DFT results

According to HSE06, a missing titanium atom in monoclinic BaMg3TiN4 (Cm) has a (−2/−3) defect level above the top of the valence band of 1.63 eV, a (−2/−3) defect level below the bottom of the conduction band of 1.70 eV, a (−3/−4) defect level above the top of the valence band of 2.40 eV and a (−3/−4) defect level below the bottom of the conduction band of 0.93 eV.

At the r2SCAN level, a (001)-oriented chalcopyrite ZnSnN2 surface (outermost layer Zn (out of ZnSn), subsurface 2 N, from the bulk band edges) shows an ionisation energy of 5.12 eV.

At the r2SCAN level, the (110) surface of Pd4Sb (I4/m) (ending in half a plane of Sb over Pd) shows a directionally averaged tensile surface stress of 2.4 N/m.

According to r2SCAN with HSE06 band edges, hydrogen at an interstitial site in triclinic Mg2B2O5 (growth conditions giving the lowest defect formation energy) has a ΔHf (EF = E_VBM + Eg/2) of 1.52 eV.

At the r2SCAN+U level, a (311)-oriented orthorhombic AlMoO4 surface (Cmmm) (outermost layer O, subsurface O and AlMo) shows a surface relaxation Δz of the outer O atoms (relative to the slab center, outward positive) of -0.08 Å.

According to r2SCAN+U, a (100)-oriented monoclinic Ti3O5 surface (P2/c) (outermost layer O, subsurface O and Ti, from the bulk band edges) has an electron affinity of 4.15 eV.

At the HSE06 level, a (100)-oriented monoclinic BaZrSi2O7 surface (P2_1/c) (outermost layer O, subsurface O and Si, from the bulk band edges) shows an ionisation energy of 8.07 eV.

According to HSE06, a random alloy of Cu2HgSiSe0.417S3.583 (Pmn21) has a calculated band gap of 1.58 eV.

According to r2SCAN+rVV10, a neutral missing tellurium atom in cubic CdZn3Te4 (P-43m) (Te-rich conditions) has an unrelaxed E_form of 4.26 eV and a ΔM_net of 0.0 μ_B.

According to HSE06, an oxygen-on-arsenic substitution in orthorhombic Ga5As3S3 (Pmm2) (1c lattice site at (0.5, 0, 0.26) in reduced coordinates) has a (+1/−1) defect level above the top of the valence band of 1.04 eV and a (+1/−1) defect level below the bottom of the conduction band of 0.67 eV.

At the r2SCAN with HSE06 band edges level, an erbium-on-calcium substitution in perovskite CaSnO3 (growth conditions giving the lowest defect formation energy) (remark: further charges may be stable) shows a ΔHf (EF = E_VBM + Eg/2) of -1.09 eV.

According to r2SCAN, the (101) surface of Sr5InGe2 (I4/mcm) (ending in half a plane of In over Sr) has a surface energy γ of 0.72 J m-2.

At the r2SCAN level, CrO2 (Pnma) shows a saturation magnetic polarisation Js of 0.75 T and a Fermi-level spin polarization of 100 %. As measured, CrO2 (P42/mnm) has a saturation magnetisation of 0.647 T (298 K).

According to r2SCAN with HSE06 band edges, monoclinic Cu2GeS3 (Cc) has a p-type doping limit above the VBM of -0.33 eV and an n-type Fermi-level limit below the conduction band edge of 0.33 eV.

At the r2SCAN+rVV10 level, a (010)-oriented monoclinic C12H8Ca2O6 surface (P2_1/c) (outermost layer H, subsurface HO2, from the bulk band edges) shows an electron affinity of 3.12 eV.

At the HSE06 level, a (112)-oriented tetragonal Hf3ZrO8 surface (I-42m) (outermost layer 2 O, subsurface 2 O and Hf3Zr, from the bulk band edges) shows an electron affinity of 2.07 eV.

At the HSE06 level, S on Bi's site in Bi3GaS6 (Cmc21) (site 8b at 0.19 0.4 0.07) shows a (+1/−1) defect level above the top of the valence band of 0.95 eV and a (+1/−1) defect level below the bottom of the conduction band of 1.19 eV.

At the r2SCAN level, the nitrogen–hydrogen complex (N(O)–H(i)) in bixbyite In2O3 (Ia-3) shows a (+3/0) defect level above the top of the valence band of 0.28 eV.

According to r2SCAN, a (101)-oriented tetragonal AgHg2AlS4 surface (I-42m) (outermost layer a half-occupied layer of Ag, subsurface S, from the bulk band edges) has an electron affinity of 5.23 eV.

According to r2SCAN, a (100)-oriented cubic V6MnGa surface (Pm-3) (outermost layer a half-occupied layer of V, subsurface V2Mn) has an E_vac − EF of 4.21 eV.

According to r2SCAN+rVV10 with HSE06 band edges, a phosphorus-on-sulfur substitution in hexagonal GaS (P-6m2) (Wyckoff 2i, x = 2/3, y = 1/3, z = 0.15) has a 300 K emission peak width (FWHM) for capture of a CBM electron by the 0 charge state of 0.33 eV.

According to HSE06, F on O's site next to Hf on Ga's site in beta-Ga2O3 (C2/m) (remark: shallow levels aren't counted) has a q (only stable state) of 2 e.

According to HSE06, As on S's site in AgScP2S6 (P-31c) has a (+1/0) defect level above the top of the valence band of 0.41 eV, a (+1/0) defect level below the bottom of the conduction band of 2.55 eV, a (0/−1) defect level above the top of the valence band of 1.38 eV and a (0/−1) defect level below the bottom of the conduction band of 1.59 eV.

According to r2SCAN, a (111)-oriented L21 ScCu2Ga surface (outermost layer Cu, subsurface Ga) has an E_vac − EF of 4.13 eV.

According to r2SCAN, a (130)-oriented 6H-perovskite Ba3BiRu2O9 surface (outermost layer a half-occupied layer of O, subsurface Ba3BiRu2O3, from the bulk band edges) has an electron affinity of 3.74 eV.

At the r2SCAN level, a (110)-oriented cubic LaY3O6 surface (Ia-3) (outermost layer YO, subsurface O and Y2O2, from the bulk band edges) shows an electron affinity of 0.54 eV.

According to r2SCAN, a (100)-oriented cubic TaRuAs surface (F-43m) (outermost layer a half-occupied layer of Ru, subsurface TaAs) has a directionally averaged tensile surface stress of 3.2 N/m.

According to r2SCAN, a random alloy of Zr5Ge0.75Sb2.25 (P63/mcm) has a formation energy of -0.79 eV per atom.

According to r2SCAN, electron self-trapping in tetragonal SrGaAlS4 (P4/nbm) (remark: no self-trapped carrier was found) has a self-trapping energy of 0.00 eV.

According to r2SCAN with HSE06 band edges, a silicon-on-arsenic substitution in monoclinic HfAs2O7 (P2_1/c) (4e site at (0.28, 0.69, 0.57), most favorable growth conditions for the defect) (remark: further charges may be stable) has a ΔHf (EF = E_VBM + Eg/2) of 0.70 eV.

At the r2SCAN level, a (010)-oriented orthorhombic VCrB3 surface (Cmcm) (outermost layer Cr, subsurface B) shows an E_vac − EF of 4.12 eV.

At the r2SCAN with HSE06 band edges level, a fluorine-on-oxygen substitution in lithiowodginite (LiTa3O8) (site (0.15, 0.05, 0.06), multiplicity 8, Wyckoff letter f) (remark: further charges may be stable) shows a N_unpaired (q = +1) of 0.00 and a N_unpaired (q = 0) of 1.